Computed values

| formula | space group | method | modulus of elasticity in shear [GPa] | elastic modulus [GPa] | Poisson's ratio ν | mass per unit volume [g/cm³] | hydrostatic bulk modulus [GPa] | A^U |
|---|---|---|---|---|---|---|---|---|
| La3Ag4Ga2 | C2/m | DFT-r2SCAN | 18.6 | 50.6 | 0.36 | 7.49 | 52.8 | 1.1 |